DFT results

Task: estimate the HSE06 on r2SCAN geometries result for a Ga atom (neighbours O at 1.86, 1.87, 1.92, 1.92 and 2.23 Å; nearest metal Ga at 2.99 Å; 4.56 Å from the defect) at an O vacancy (charge +1; the missing O was bonded to 3 Ga; nearest metals Ga at 1.9 Å, Ga at 2.2 Å, Ga at 2.3 Å, Ga at 3.3 Å and Ga at 3.4 Å) in non-crystalline Ga$_{2}$O$_{3}$ (remark: not checked against measurements; a learned potential made the glass; this method's Ga and In couplings were 30 to 70% too small in two measured radicals; the isotropic part lacks core polarization; this form is never the stable one in HSE06).
Answer: isotropic hyperfine parameter for ⁶⁹Ga 20.6 MHz, ⁶⁹Ga hyperfine tensor eigenvalue closest to zero 19.7 MHz, intermediate-magnitude principal value of the ⁶⁹Ga hyperfine tensor 20.3 MHz and principal ⁶⁹Ga HFCC (largest in magnitude) 21.8 MHz

Q: What does HSE06 on r2SCAN geometries give for a Ga atom (neighbours O at 1.80, 1.82, 1.86 and 1.88 Å; nearest metal Ga at 2.75 Å; 4.09 Å from the defect) at interstitial H (charge 0; as H on metal; nearest metals Zn at 1.6 Å, Ga at 3.5 Å, Ga at 4.1 Å, Ga at 4.2 Å and In at 4.4 Å) in a-InGaZnO$_{4}$ (low density, 4.75 g/cc) (remark: a learned potential made the glass; this method's Ga and In couplings were 30 to 70% too small in two measured radicals; the isotropic part lacks core polarization; this form is never the stable one in HSE06)?
A: The isotropic hyperfine parameter for ⁶⁹Ga is -10.0 MHz, the ⁶⁹Ga hyperfine tensor eigenvalue closest to zero is -2.9 MHz, the intermediate-magnitude principal value of the ⁶⁹Ga hyperfine tensor is -13.1 MHz and the principal ⁶⁹Ga HFCC (largest in magnitude) is -14.0 MHz.